DFT results

Crystal & Case & Functional & Remark & Mean energy of the majority-spin Mo d level in the conduction band (above the valence band edge) [eV] & Bottom of the majority-spin Mo d level in the conduction band (above the valence band edge) [eV] & Top of the majority-spin Mo d level in the conduction band (above the valence band edge) [eV] & Filling of the majority-spin Mo d level in the conduction band [%] & Share on Mo of the majority-spin Mo d level in the conduction band [%] \\
\hline
monoclinic β polymorph of Ga$_2$O$_3$ (C2/m) with Ga-site Mo doping (site fraction 4.17%, dopant density 1.6×10²¹/cm³) & periodic array of neutral dopants, site beside 6 O, at the undoped r2SCAN lattice, no spin-orbit coupling & TASK on r2SCAN geometries & not checked against measurements & 6.80 & 6.46 & 7.29 & 0.0 & 49 \\
SnO$_2$ (tetragonal, P42/mnm) with 3.12% Mo occupancy of the Sn site (8.6×10²⁰ cm⁻³) & periodic array of neutral dopants, at the undoped r2SCAN lattice, no spin-orbit coupling & TASK on r2SCAN geometries & not checked against measurements & 3.05 & 3.04 & 3.05 & 0.0 & 77 \\
monoclinic β polymorph of Ga$_2$O$_3$ (C2/m) with Ga-site Mo doping (site fraction 8.33%, dopant density 3.2×10²¹/cm³) & periodic array of neutral dopants, site beside 6 O, at the undoped r2SCAN lattice, no spin-orbit coupling & HSE06 on r2SCAN geometries & not checked against measurements & 7.80 & 7.51 & 8.06 & 0.0 & 42 \\